{"compound": "CH3OH on F-precovered Mo(321) (10.8 F/nm²)", "system": "1.11 nm² of surface per periodic cell", "method": "optB88-vdW//rev-vdW-DF2", "remark": "the same calculation in rev-vdW-DF2 missed its lab check on clean surfaces", "ΔE_ads (negative for stable adsorption) [eV]": -0.71, "ΔE_ads relative to the clean surface (positive = weaker adsorption) [eV]": 0.34}
{"compound": "near-interface oxygen vacancy in the a-Al2O3/ZnO(11-20) stack", "system": "5.3 Å into the amorphous Al2O3 from interface 1, total charge 0, reaction: the O vacancy + H2 → 2 H on its cations", "method": "r2SCAN+rVV10 + transition-state theory with a kT/h prefactor", "remark": "one path at one site in one model; not checked against measurements", "log10 of the ZPE-corrected forward rate constant in s⁻¹ at 125 °C": 5.6, "log10 of the ZPE-corrected forward rate constant in s⁻¹ at 400 °C": 8.8, "log10(k_rev/s⁻¹) with zero-point energy correction at 125 °C": -8.9, "log10(k_rev/s⁻¹) with zero-point energy correction at 400 °C": 0.3}
{"compound": "C2H5* → C2H4* + H* on θ-CuAl2(101) (Al/Cu-terminated)", "method": "r2SCAN+rVV10//rev-vdW-DF2", "remark": "the same calculation in rev-vdW-DF2 missed its lab check", "energy barrier for the surface reaction from the adsorbed initial state [eV]": 1.48}
{"compound": "(101) surface of α-cristobalite SiO2 with 4.9 Q³ silanols/nm²", "system": "band of the Si-O stretch of O bonded to Si and Sn (mixed with the Sn-O stretch of O bonded to Si and Sn; one mode per cell) at the reacting site before the step Sn-O-H* + HfCl4 → Sn-O-HfCl3* + HCl (earlier: SnCl4 binds at O-H and loses Cl as HCl, then H2O replaces the grafted group's Cl with OH, releasing HCl (three times)), cell covering 1.6 square nanometres", "method": "PBEsol", "remark": "not checked against measurements", "IIR per cell (E ⊥ surface) [km/mol]": 300}
{"compound": "a-InGaZnO (In:Ga:Zn = 1:4:1)", "system": "Ga atom (bonded to 5 O; to 6 O without the defect; 1.99 Å from the defect) at an O vacancy (charge 0; the missing O was bonded to 1 In and 3 Ga; nearest metals Ga at 1.5 Å, Ga at 2.0 Å, Ga at 2.4 Å, In at 2.5 Å and Ga at 3.2 Å)", "method": "r2SCAN", "remark": "not checked against measurements; a learned potential made the glass; with the core hole its sign may differ", "Ga 1s BE shift (initial state only) vs. mean Ga BE of the defect-free film [eV]": -0.24, "initial-state Ga 1s core-level binding energy shift relative to the same atom in the defect-free structure [eV]": 0.30}
{"compound": "NbCl5 adsorbed on bare monoclinic HfO2(-111)", "system": "coverage 0.76 per nm², intact", "method": "ωB97M-V//r2SCAN+rVV10", "remark": "not checked against measurements; at best metastable, as a reacted form is lower in r2SCAN+rVV10", "binding energy to the surface (negative if bound) [eV]": -3.67}
{"compound": "α-AlF3(01-12) with one extra AlF3 formula unit", "system": "ligand transfer F* + AlCl(CH3)2 → Cl* + AlF(CH3)2, which hands Cl to the added Al atom (originally bonded to 5 F; already with 2 Cl in place of as many F), simulation cell with a 1.92 nm² cross-section parallel to the surface", "method": "RPBE//r2SCAN+rVV10", "remark": "not checked against measurements", "E_ads of the reactant prior to reaction (more negative = stronger binding) [eV]": -1.04, "ΔE_rxn (separated reactants → separated products) [eV]": 0.29}
{"compound": "a-InGaZnO (In:Ga:Zn = 3:2:1)", "system": "O atom (bonded to 4 In; 3.00 Å from the defect) at an O vacancy holding one H (charge +1; as H on metal; the missing O was bonded to 3 In and 1 Ga; nearest metals In at 2.1 Å, In at 2.3 Å, In at 2.3 Å, Ga at 2.4 Å and Ga at 3.7 Å)", "method": "LAK on r2SCAN geometries", "remark": "such values missed their lab check; a learned potential made the glass", "nuclear quadrupole coupling constant C_Q of ¹⁷O [MHz]": -1.54}
{"compound": "aqueous [Sr(SO4)(OH)(H2O)5]⁻", "system": "dodecahedral, singlet, ligand bound by 2 sulfuryl O; ligand, in any protonation state: sulfate", "method": "ωB97M-V/SMD//B3LYP-D4 with 12 explicit outer waters", "total IAO charge of the explicit outer hydration shell [e]": -0.27}
{"compound": "the product complex of the gas-phase ligand exchange Cu(P(CH3)3)(acac) + Al(CH3)3 → Cu(P(CH3)3)(CH3) + Al(acac)(CH3)2", "system": "singlet; acac: acetylacetonate", "method": "PW6B95-D3(BJ)//ωB97X-D3(BJ)", "remark": "not checked against measurements", "relative enthalpy at 298 K (vs. separated reactants) [kJ mol⁻¹]": -152.8}
{"compound": "regular Si-Si bond near the SiO2/relaxed Si0.25Ge0.75(001) interface", "system": "0.7 Å into the Si0.25Ge0.75 from interface 2, at a site bonded to 2 Ge + 1 O + 1 Si, Fermi level at the VBM of Si0.25Ge0.75", "method": "r2SCAN", "remark": "one site in one model; not checked against measurements", "E_f(q = 0) relative to the neutral as-built site [eV]": 0.00}
{"compound": "Ni2Al3", "space_group": "P-3m1", "system": "Ar_i center, most stable site, Ar next to 4 Al and 1 Ni, host Al/Ni displaced off the lattice sites, Ar taken from Ar gas", "method": "r2SCAN", "remark": "not checked against measurements", "solution energy E_sol excluding zero-point energy [eV]": 6.78, "ZPE-corrected solution energy [eV]": 6.82}
{"compound": "RuO4/Ge(100)-(2×1)-H (one H bonded to each dimer atom)", "system": "undissociated, 0.78 molecules/nm²", "method": "r2SCAN+rVV10", "remark": "the gap nearly closes, so it's sensitive to the cell and method; at best metastable, as a reacted form is lower in r2SCAN+rVV10", "adsorbate net charge from Bader analysis [e]": -0.42, "vacuum-level change caused by the adsorbate [eV]": 0.42}
{"compound": "elementary step SiH3Cl* → SiH3* + Cl* on CoSi(100) (Co/Si termination, Si precoverage 13.7 nm⁻²)", "system": "1.17 nm² of surface per periodic cell", "method": "rev-vdW-DF2", "remark": "this method missed its lab check on clean surfaces' barriers", "energy barrier for the surface reaction from the adsorbed initial state [eV]": 0.61, "transition-state energy relative to the separately adsorbed products [eV]": 1.72, "apparent activation barrier, referenced to the gas-phase reactant [eV]": 0.25}
{"compound": "fluorinated wurtzite ZnO(0001), with 5.6 bridging F per nm²", "system": "surface F atom (bonded to Si of the adsorbate; 0.7 Å above the adsorbate-free surface's top heavy atom) beside reacted SiMe3Cl (split into C3H9FSi (with F from the slab, with no bond to the surface) and Cl (on Zn)), at a coverage of 0.92/nm²", "method": "HSE06 ΔSCF on r2SCAN+rVV10 geometries", "remark": "its lab check passed, but had no case like this; the slab has an unscreened polarization field; the slab's own field lowers the top's lines by roughly 0.2 eV against the substrate's; other products may be lower", "EB(F 1s) (adsorbate-free surface E_vac = 0, calibrated to one experimental line) [eV]": 692.00}
{"compound": "La2O3 (amorphous)", "system": "reaction La-O + H2 → La-H + H-O of one molecule with one La-O bond, at a typical 2.41 Å bond making La–O–La angles of 104° and 122°, target La bonded to 7 O, leaving O to 3 La", "method": "PBE0-D3(BJ) on r2SCAN+rVV10 geometries", "remark": "a learned potential made the glass", "calculated zone-center band gap of the bare supercell before adding the molecule [eV]": 5.51, "calculated zone-centre energy gap of the cell before the neighbouring molecule reacts [eV]": 5.49}
{"compound": "corundum (Al2O3)", "system": "Ni_i center, total magnetic moment 0 μB for q = 0 and 1 μB for q = -1", "method": "DD-r2SCAN", "remark": "one charge is never the lowest (negative U); such values missed their lab check", "vertical optical ionization energy, electron to the conduction band, initial charge state -1 [eV]": 2.87, "vertical optical emission energy, defect to valence band, charge -1 before capture [eV]": 7.27}
{"compound": "pristine MgO(100)", "system": "ordered monolayer of the sulfonic acid C18H38O3S (R-SO3H → RSO3* + H*, R = octadecyl, H* on a surface anion), packing density 3.25 molecules/nm², 2 per supercell", "method": "BEEF-vdW on rev-vdW-DF2 geometries", "remark": "this kind of calculation missed its lab check; such changes were mostly too negative", "work function change upon coating (vacuum level shift, no band bending) [eV]": 1.10}
{"compound": "near-interface V_Si at SiO2/4H-SiC(1-100)", "system": "0.2 Å into 4H-SiC from interface 2, site bonded to 3 C + 1 O", "method": "r2SCAN", "remark": "one site in one model; the defect moves or rebonds away from this site; the same calculation in HSE06 missed its lab check", "(+2/+1) charge transition level above the VBM of 4H-SiC [eV]": 0.67, "(+1/0) charge transition level above the VBM of 4H-SiC [eV]": 1.31, "(0/-2) charge transition level above the VBM of 4H-SiC [eV]": 1.65}
{"compound": "wurtzite AlN", "space_group": "P63mc", "system": "Ca_Al–Zn_Al center, charge +1, spin 3/2, about Cs symmetry, nucleus: Al with 4 N at 1.85 to 1.95 Å, 1.95 Å from the atom with the most spin, mean of 2 alike", "method": "DD-PBE0 on HSE06 geometries", "remark": "a state with opposed spins is lower; the ground state is unsure", "quadrupole coupling constant CQ(²⁷Al) [MHz]": 10.7, "Voronoi atomic spin population ρ [electrons]": -0.001}
{"compound": "reaction Ir(C2H4)2(acac)* → Ir(C2H4)(acac)* + C2H4* on Ir(211) precovered with 1.6 acac per nm²", "system": "1.82 nm² cell, acac: acetylacetonate", "method": "harmonic transition-state theory on RPBE//rev-vdW-DF2", "remark": "the layer has a lower arrangement that the search missed; the barrier may be too high, as the path starts above the reactants' lowest state; the layer rearranges into a higher form than its reference, and a lower one may exist; the search may have missed a lower arrangement of the layer; DFT didn't follow the whole path; may be too fast, as any rise to the separated fragments isn't counted", "log10 of the reactive sticking coefficient at 300 °C, neglecting site blocking by the layer": -13.1}
{"compound": "Zn-substituted SiGe (F-43m, 1.56% Zn occupancy on the Ge site, 3.7×10²⁰ cm⁻³)", "system": "neutral dopants arranged periodically in an ordered alloy, cell fixed to the undoped r2SCAN cell", "method": "r2SCAN", "remark": "not checked against measurements", "difference in Fermi level depth in the valence band (with SOC minus without, undoped host, rigid bands, equal hole count) [eV]": 0.055}
{"compound": "gas-phase protolysis TiCpCl3 + HI → TiCpCl2I + HCl", "method": "CCSD(T)//ωB97X-D3(BJ)", "remark": "the same calculation in ωB97M-V missed its lab check on transition metals' reaction enthalpies", "ΔH_rxn at 298 K [kJ mol⁻¹]": -1.3}
{"compound": "amorphous In-Ga oxide (In:Ga = 1:5)", "system": "Ga atom (neighbours O at 1.87, 1.90, 2.00 and 2.12 Å; H at 1.57 Å; nearest metal Ga at 3.00 Å; 1.57 Å from the defect) at interstitial H (charge -1; as H on metal; nearest metals Ga at 1.6 Å, Ga at 2.3 Å, Ga at 2.4 Å, Ga at 2.8 Å and Ga at 3.0 Å)", "method": "LAK on r2SCAN geometries", "remark": "such values missed their lab check; a learned potential made the glass; usually not the lowest form at this charge", "NQCC C_Q for Ga-71 [MHz]": -27.6, "EFG asymmetry parameter η": 0.38}
{"compound": "3C-SiC", "space_group": "F-43m", "system": "Sc_Si center, 3C polytype, charge 0, spin 1/2, about C3v symmetry, nucleus: Si with 4 C at 1.87 to 1.88 Å, 1.87 Å from the atom with the most spin, mean of 3 alike", "method": "r2SCAN on HSE06 geometries", "remark": "the isotropic part lacks core polarization", "A_iso(²⁹Si) [MHz]": 23.4, "axial component b of the ²⁹Si hyperfine tensor (A∥ = a + 2b) [MHz]": 1.03}
{"compound": "N on O's site near the interface of amorphous Al2O3 on amorphous InGaZnO4", "system": "5.2 Å into the amorphous Al2O3 from interface 2, at a site bonded to 3 Al", "method": "TASK", "remark": "one site in one model; a metastable level in HSE06; a nearby site is lower; a lower state of another sort isn't counted; includes a wider rearrangement of the stack; not converged with the cell's size; an unsure charge correction; the same calculation in HSE06 missed its lab check", "(+4/+3) charge transition level above the VBM of amorphous InGaZnO4 [eV]": 2.32}
{"compound": "HfB2", "space_group": "P6/mmm", "system": "one F atom captured by the Hf monovacancy, F coordination: 6 B + 2 Hf, vacancy E_f included, F ref.: HF with H2 evolved, Hf ref.: pure element", "method": "r2SCAN+rVV10 on rescaled r2SCAN geometries", "remark": "not checked against measurements", "solution energy E_sol excluding zero-point energy [eV]": 7.62, "energy of dissolution (r2SCAN ZPVE included) [eV]": 7.56}
{"compound": "B20 RuSi", "system": "Mn_i center", "method": "DD-RSH-CAM", "remark": "a lower state may be missing; a charge may not be stable; this method missed its lab check", "highest stable defect charge state [e]": 2}
{"compound": "amorphous Ga2O3", "system": "O atom (neighbours Ga at 1.81 Å (which has 4 O), Ga at 1.85 Å (5 O), Ga at 1.96 Å (3 O); 2.5 Å from the defect) at an O vacancy (charge 0; the missing O was bonded to 2 Ga; nearest metals Ga at 1.4 Å, Ga at 1.6 Å, Ga at 2.7 Å, Ga at 3.6 Å and Ga at 3.6 Å), 1 eV broadening, energy scale calibrated to ZnO's measured peak", "method": "r2SCAN with a full core hole", "remark": "such values missed their lab check; a learned potential made the glass", "O K-edge absorption onset at a cross section of 0.25 Mb [eV]": 533.08, "O K-edge absorption centroid position in the 528–548 eV window [eV]": 539.18, "energy of the 1st of 3 peaks in the oxygen K-edge X-ray absorption spectrum [eV]": 534.4, "hν at the 2nd of 3 O K-edge absorption maxima [eV]": 536.3, "O K-edge absorption peak energy (3rd of 3 peaks) [eV]": 544.3}
{"compound": "a-InGaZnO (In:Ga:Zn = 3:1:1)", "system": "In atom (bonded to 5 O; 2.65 Å from the defect) at an O vacancy (charge 0; the missing O was bonded to 3 In and 1 Zn; nearest metals In at 2.0 Å, In at 2.1 Å, Zn at 2.5 Å, In at 2.7 Å and Zn at 2.9 Å)", "method": "HSE06 on r2SCAN geometries", "remark": "such values missed their lab check, which had only other elements; a learned potential made the glass; it may ionize in a larger cell", "¹¹⁵In quadrupole coupling C_Q (eQV_zz/h) [MHz]": -304}
{"compound": "germanium vacancy (V_Ge) in the vicinity of the Ge(001)-Al2O3 interface", "system": "on the Ge side, 4.7 Å from interface 1 (Al2O3 on the top (001) face of Ge), site with 4 Ge nearest neighbors", "method": "r2SCAN", "remark": "one site in one model; shallow levels aren't counted", "charge state stable for all Fermi levels in the Ge band gap [e]": -2}
{"compound": "diamond cubic Si", "space_group": "Fd-3m", "system": "Au_Si–Te_Si center, lowest-energy configuration for each charge state", "method": "HSE06", "remark": "the spin is unsure", "E_f(strained) − E_f(unstrained) for q = +1 at EF = E_VBM, hydrostatic ΔV/V0 = -1.5% [meV]": 147, "E_f(strained) − E_f(unstrained) for q = +1 at EF = E_VBM, hydrostatic ΔV/V0 = +1.5% [meV]": -144, "E_f(ε) − E_f(0) for charge state q = +1 with EF at the VBM, biaxial strain ε = -2% in the (001) plane, most favorable orientation [meV]": 141, "E_f(ε) − E_f(0) for charge state q = +1 with EF at the VBM, biaxial strain ε = +2% in the (001) plane, most favorable orientation [meV]": -275, "formation energy at +1% strain under [110] uniaxial stress relative to the unstrained crystal, charge state +1, energetically most favourable orientation, Fermi level at the valence band maximum [meV]": -94}